Experimentally, GaSe (phase not stated) has a formation enthalpy of -38.5 kcal/mol (298 K). At the r²SCAN+rVV10 level, GaSe in P2/m shows a heat of formation of -0.6 eV atom⁻¹.
At the DFT-r2SCAN level, LiY2Si2 in P4/mbm shows a heat of formation of -0.7 eV atom⁻¹.
At the DFT-r2SCAN level, HfNbMo₄ in C2/m shows a heat of formation of -0.1 eV atom⁻¹.
According to DFT-r2SCAN, MgIr in Pm3̄m has a heat of formation of -0.3 eV atom⁻¹.
At the DFT-PBE level, SrBiI in P4/nmm shows a heat of formation of -1.2 eV atom⁻¹.
Measurements on SnF2 (monoclinic, C2/c) find a formation enthalpy of -649 kJ/mol. At the DFT-r2SCAN level, SnF₂ in Fm3̄m shows a heat of formation of -2.3 eV atom⁻¹.
According to DFT-r2SCAN, MnInGaO4 in R3m has a heat of formation of -1.9 eV atom⁻¹.
At the r²SCAN+rVV10 level, BaMg₂F₆ in Fm3̄m shows a heat of formation of -4.0 eV atom⁻¹.
At the DFT-r2SCAN level, Mg₄Pt₃Sb₄ in I4̄2m shows a heat of formation of -0.7 eV atom⁻¹.
At the DFT-r2SCAN level, NaSrYWO6 in F-43m shows a heat of formation of -2.9 eV atom⁻¹.
According to DFT-r2SCAN, ZnHf(CN₂)₃ in P6̄c2 has a heat of formation of -0.4 eV atom⁻¹.
At the r²SCAN+rVV10 level, KTa₂S₄ in P2/m shows a heat of formation of -1.3 eV atom⁻¹.
Experimentally, MoS2 (P63/mmc) has a formation enthalpy of -275.7 kJ/mol (hexagonal, 298 K). According to r²SCAN+rVV10, molybdenite (MoS₂) in P6₃/mmc has a heat of formation of -1.0 eV atom⁻¹.
According to r²SCAN+D4, ZrTe3 in Pmmn has a heat of formation of -0.8 eV atom⁻¹.
According to DFT-r2SCAN, Cu₂InCrS₄ in Pm has a heat of formation of -0.6 eV atom⁻¹.
At the DFT-r2SCAN level, NaAuPb in F4̄3m shows a heat of formation of -0.2 eV atom⁻¹.
At the r²SCAN+rVV10 level, NiPtP₄ in P2/m shows a heat of formation of -0.6 eV atom⁻¹.
According to r²SCAN+rVV10, Ba₅Sb₄ in Cmce has a heat of formation of -1.3 eV atom⁻¹.
According to DFT-r2SCAN, ErMgGa3 in Cmcm has a heat of formation of -0.5 eV atom⁻¹.
At the rev-vdW-DF2 level, CNOF₅ in P1 shows a heat of formation of -1.4 eV atom⁻¹.
At the DFT-r2SCAN level, CaMgZr2N4 in R-3m shows a heat of formation of -1.7 eV atom⁻¹.
According to r²SCAN+rVV10, Li₂NbAgB₄ in P6̄m2 has a heat of formation of -0.5 eV atom⁻¹.
In experiments on CuI (F-43m), the formation enthalpy is -68.2 kJ/mol, or -0.353 eV/atom (298 K). At the optB86b-vdW level, CuI in P4/nmm shows a heat of formation of -0.1 eV atom⁻¹.
At the r²SCAN+rVV10 level, CsZnPS₄ in P2₁ shows a heat of formation of -0.8 eV atom⁻¹.
At the DFT-r2SCAN level, FeP₃ in Im3̄ shows a heat of formation of -0.3 eV atom⁻¹.
At the r²SCAN+rVV10 level, Cs₂KLaCl₆ in Fm3̄m shows a heat of formation of -2.5 eV atom⁻¹.
At the DFT-r2SCAN level, LaIr2B2 in Fddd shows a heat of formation of -0.8 eV atom⁻¹.
According to DFT-r2SCAN, SrCaPb₂S₄ in P2₁/m has a heat of formation of -1.6 eV atom⁻¹.
At the DFT-r2SCAN level, Lu(H₂PO₂)₃ in R3̄ shows a heat of formation of -1.6 eV atom⁻¹.
According to DFT-r2SCAN, MgZn(SeO₃)₂ in P2₁/c has a heat of formation of -1.5 eV atom⁻¹.
At the DFT-PBEsol level, BiWO₃ in Pm3̄m shows a heat of formation of -1.3 eV atom⁻¹.
According to r²SCAN+rVV10, HfBe₂ in P6/mmm has a heat of formation of -0.2 eV atom⁻¹.